LaZrRh (P4/nmm)
functional: r2SCAN
states at the Fermi level per eV per atom of its element (La 5d): 1.13
states at the Fermi level per eV per atom of its element (La 4f): 0.094
states at the Fermi level per eV per atom of its element (Zr 4d): 0.90
states at the Fermi level per eV per atom of its element (Rh 4d): 0.25

ThCr2Si2-type PrNi2As2 (I4/mmm)
functional: r2SCAN
states at the Fermi level per eV per atom of its element (Pr 5d): 0.40
states at the Fermi level per eV per atom of its element (Ni 3d): 0.46
states at the Fermi level per eV per atom of its element (As 4s): 0.032
states at the Fermi level per eV per atom of its element (As 4p): 0.24

FeMnTaTi (#99)
functional: r2SCAN
states at the Fermi level per eV per atom of its element (Ti 3d): 0.16
states at the Fermi level per eV per atom of its element (Ta 5d): 0.14
states at the Fermi level per eV per atom of its element (Mn 3d): 0.16
states at the Fermi level per eV per atom of its element (Fe 3d): 0.40

CsMo$_{3}$Te$_{3}$ (#176)
functional: r²SCAN+rVV10
states at the Fermi level per eV per atom of its element (Mo 4d): 0.23
states at the Fermi level per eV per atom of its element (Te 5s): 0.001
states at the Fermi level per eV per atom of its element (Te 5p): 0.043

CuOPTh (#129)
functional: r2SCAN
states at the Fermi level per eV per atom of its element (Th 6d): 0.026
states at the Fermi level per eV per atom of its element (Th 5f): 0.024
states at the Fermi level per eV per atom of its element (Cu 3d): 0.025
states at the Fermi level per eV per atom of its element (P 3p): 0.050
states at the Fermi level per eV per atom of its element (O 2p): 0.003

C15 Fe$_{2}$Np
functional: r2SCAN
states at the Fermi level per eV per atom of its element (Np 6d): 0.40
states at the Fermi level per eV per atom of its element (Np 5f): 1.80
states at the Fermi level per eV per atom of its element (Fe 3d): 0.82

BaRh2Si2 (Fddd)
functional: r2SCAN
states at the Fermi level per eV per atom of its element (Ba 5d): 0.52
states at the Fermi level per eV per atom of its element (Rh 4d): 0.55
states at the Fermi level per eV per atom of its element (Si 3p): 0.38

NbNiCuZn (F-43m)
functional: r2SCAN
states at the Fermi level per eV per atom of its element (Nb 4d): 0.74
states at the Fermi level per eV per atom of its element (Ni 3d): 0.27
states at the Fermi level per eV per atom of its element (Cu 3d): 0.16
states at the Fermi level per eV per atom of its element (Zn 3d): 0.008

Co$_{5}$Ga$_{4}$Ti (#123)
functional: r2SCAN
states at the Fermi level per eV per atom of its element (Ti 3d): 0.25
states at the Fermi level per eV per atom of its element (Co 3d): 0.36
states at the Fermi level per eV per atom of its element (Ga 4s): 0.017
states at the Fermi level per eV per atom of its element (Ga 4p): 0.11

CaIn$_{3}$Pd (#62)
functional: r2SCAN
states at the Fermi level per eV per atom of its element (Ca 3d): 0.31
states at the Fermi level per eV per atom of its element (Pd 4d): 0.16
states at the Fermi level per eV per atom of its element (In 5s): 0.051
states at the Fermi level per eV per atom of its element (In 5p): 0.31

CaRu$_{3}$Ta$_{2}$ (#123)
functional: r2SCAN
states at the Fermi level per eV per atom of its element (Ca 3d): 0.13
states at the Fermi level per eV per atom of its element (Ta 5d): 0.22
states at the Fermi level per eV per atom of its element (Ru 4d): 0.31

AuBa$_{5}$P (#11)
functional: r²SCAN+rVV10
states at the Fermi level per eV per atom of its element (Ba 5d): 0.42
states at the Fermi level per eV per atom of its element (Au 5d): 0.015
states at the Fermi level per eV per atom of its element (P 3p): 0.10

C$_{3}$In$_{3}$Ta$_{4}$Y$_{2}$ (#15)
functional: r2SCAN
states at the Fermi level per eV per atom of its element (Y 4d): 0.55
states at the Fermi level per eV per atom of its element (Ta 5d): 0.63
states at the Fermi level per eV per atom of its element (In 5s): 0.043
states at the Fermi level per eV per atom of its element (In 5p): 0.17
states at the Fermi level per eV per atom of its element (C 2p): 0.072

GeN$_{3}$Ti$_{4}$ (#194)
functional: r2SCAN
states at the Fermi level per eV per atom of its element (Ti 3d): 0.73
states at the Fermi level per eV per atom of its element (Ge 4s): 0.049
states at the Fermi level per eV per atom of its element (Ge 4p): 0.26
states at the Fermi level per eV per atom of its element (N 2p): 0.095

Ag$_{5}$AlSc$_{6}$ (#65)
functional: r2SCAN
states at the Fermi level per eV per atom of its element (Sc 3d): 0.93
states at the Fermi level per eV per atom of its element (Ag 4d): 0.070
states at the Fermi level per eV per atom of its element (Al 3p): 0.43

In$_{5}$La$_{3}$ (#63)
functional: r2SCAN
states at the Fermi level per eV per atom of its element (La 5d): 0.90
states at the Fermi level per eV per atom of its element (La 4f): 0.081
states at the Fermi level per eV per atom of its element (In 5s): 0.030
states at the Fermi level per eV per atom of its element (In 5p): 0.35

Ir$_{2}$RuY$_{4}$ (#166)
functional: r2SCAN
states at the Fermi level per eV per atom of its element (Y 4d): 0.47
states at the Fermi level per eV per atom of its element (Ru 4d): 0.39
states at the Fermi level per eV per atom of its element (Ir 5d): 0.13

Zn2Ga5 (R-3m)
functional: r2SCAN
states at the Fermi level per eV per atom of its element (Zn 3d): 0.010
states at the Fermi level per eV per atom of its element (Ga 4s): 0.080
states at the Fermi level per eV per atom of its element (Ga 4p): 0.33

Fe$_{3}$Ge$_{2}$ (#166)
functional: r2SCAN
states at the Fermi level per eV per atom of its element (Fe 3d): 0.62
states at the Fermi level per eV per atom of its element (Ge 4s): 0.022
states at the Fermi level per eV per atom of its element (Ge 4p): 0.25

CuGeMg$_{2}$ (#11)
functional: r2SCAN
states at the Fermi level per eV per atom of its element (Cu 3d): 0.085
states at the Fermi level per eV per atom of its element (Ge 4s): 0.023
states at the Fermi level per eV per atom of its element (Ge 4p): 0.56

PdTi$_{2}$V (#123)
functional: r2SCAN
states at the Fermi level per eV per atom of its element (Ti 3d): 0.93
states at the Fermi level per eV per atom of its element (V 3d): 0.83
states at the Fermi level per eV per atom of its element (Pd 4d): 0.20

MnCo2Pt8 (C2/m)
functional: r2SCAN
states at the Fermi level per eV per atom of its element (Mn 3d): 0.22
states at the Fermi level per eV per atom of its element (Co 3d): 0.79
states at the Fermi level per eV per atom of its element (Pt 5d): 0.64

C$_{2}$FeY (#38)
functional: r2SCAN
states at the Fermi level per eV per atom of its element (Y 4d): 0.036
states at the Fermi level per eV per atom of its element (Fe 3d): 0.067
states at the Fermi level per eV per atom of its element (C 2p): 0.017

Hf$_{2}$In$_{3}$N$_{3}$Ti$_{4}$ (#15)
functional: r2SCAN
states at the Fermi level per eV per atom of its element (Hf 5d): 0.48
states at the Fermi level per eV per atom of its element (Ti 3d): 0.97
states at the Fermi level per eV per atom of its element (In 5s): 0.012
states at the Fermi level per eV per atom of its element (In 5p): 0.14
states at the Fermi level per eV per atom of its element (N 2p): 0.045

Ca4GaSi3 (Pmm2)
functional: r2SCAN
states at the Fermi level per eV per atom of its element (Ca 3d): 0.21
states at the Fermi level per eV per atom of its element (Ga 4s): 0.009
states at the Fermi level per eV per atom of its element (Ga 4p): 0.35
states at the Fermi level per eV per atom of its element (Si 3p): 0.13

CaFeN$_{4}$Nb$_{2}$ (#63)
functional: r2SCAN
states at the Fermi level per eV per atom of its element (Ca 3d): 0.030
states at the Fermi level per eV per atom of its element (Fe 3d): 0.50
states at the Fermi level per eV per atom of its element (Nb 4d): 0.29
states at the Fermi level per eV per atom of its element (N 2p): 0.083

AgIn$_{4}$PtSr$_{2}$ (#38)
functional: r2SCAN
states at the Fermi level per eV per atom of its element (Sr 4d): 0.35
states at the Fermi level per eV per atom of its element (Pt 5d): 0.18
states at the Fermi level per eV per atom of its element (Ag 4d): 0.043
states at the Fermi level per eV per atom of its element (In 5s): 0.068
states at the Fermi level per eV per atom of its element (In 5p): 0.40

BaYNiO4 (I4mm)
functional: r²SCAN+U
states at the Fermi level per eV per atom of its element (Ba 5d): 0.019
states at the Fermi level per eV per atom of its element (Y 4d): 0.013
states at the Fermi level per eV per atom of its element (Ni 3d): 0.23
states at the Fermi level per eV per atom of its element (O 2p): 0.18

GaLa$_{2}$Pt (#11)
functional: r2SCAN
states at the Fermi level per eV per atom of its element (La 5d): 0.68
states at the Fermi level per eV per atom of its element (La 4f): 0.11
states at the Fermi level per eV per atom of its element (Pt 5d): 0.16
states at the Fermi level per eV per atom of its element (Ga 4s): 0.034
states at the Fermi level per eV per atom of its element (Ga 4p): 1.03

YMnRu (Imma)
functional: r2SCAN
states at the Fermi level per eV per atom of its element (Y 4d): 0.57
states at the Fermi level per eV per atom of its element (Mn 3d): 0.41
states at the Fermi level per eV per atom of its element (Ru 4d): 0.82

As$_{2}$La$_{4}$N$_{2}$Se (#12)
functional: r²SCAN+rVV10
states at the Fermi level per eV per atom of its element (La 5d): 0.025
states at the Fermi level per eV per atom of its element (La 4f): 0.008
states at the Fermi level per eV per atom of its element (As 4s): 0.001
states at the Fermi level per eV per atom of its element (As 4p): 0.083
states at the Fermi level per eV per atom of its element (N 2p): 0.018
states at the Fermi level per eV per atom of its element (Se 4p): 0.001

As$_{4}$NiRh (#14)
functional: r2SCAN
states at the Fermi level per eV per atom of its element (Ni 3d): 0.18
states at the Fermi level per eV per atom of its element (Rh 4d): 0.19
states at the Fermi level per eV per atom of its element (As 4s): 0.017
states at the Fermi level per eV per atom of its element (As 4p): 0.41